{"compound": "La₃Se₂SF₃", "space_group": "R32", "method": "r²SCAN", "static dielectric constant": 18.3}
{"compound": "WYN₃", "space_group": "R3c", "method": "GGA-PBEsol", "static dielectric constant": 74.7}
{"compound": "ordered AlTa₀.₅Nb₀.₅O₄", "space_group": "Imm2", "method": "GGA-PBEsol", "static dielectric constant": 48.5}
{"compound": "PbHf₃O₈", "space_group": "Immm", "system": "(001) plane strained biaxially by -3%", "method": "r²SCAN", "static dielectric constant": 23.5}
{"compound": "K₂NaI₃", "space_group": "P-3m1", "method": "r²SCAN", "static dielectric constant": 5.7}
{"compound": "In2AlGaS4", "space_group": "C2", "method": "GGA-PBEsol", "static dielectric constant": 22.4}
{"compound": "BiTlNa₂I₄Br₂", "space_group": "P1", "method": "GGA-PBEsol", "static dielectric constant": 12.9}
{"compound": "Sr₂GeO₄", "space_group": "I4/mmm", "system": "(001) plane strained biaxially by +1%", "method": "GGA-PBEsol", "static dielectric constant": 19.1}
{"compound": "hexagonal Ga2S3", "space_group": "P61", "system": "+1% biaxial strain in the (11-20) plane", "measured": "unstrained Ga2S3 (γ, F-43m): static permittivity = 7.5 (298 K, infrared reflectivity)", "method": "GGA-PBEsol", "static dielectric constant": 10.3}
{"compound": "ZnMgCdSSe₂", "space_group": "Cc", "system": "uniaxial strain ∥ [010]: -0.75%", "method": "GGA-PBEsol", "static dielectric constant": 9.0}
{"compound": "WIn₆O₁₂", "space_group": "R-3", "system": "(0001) plane strained biaxially by +3%", "method": "r²SCAN", "static dielectric constant": 66.4}
{"compound": "RbBrF₆", "space_group": "R-3m", "method": "r²SCAN", "static dielectric constant": 6.6}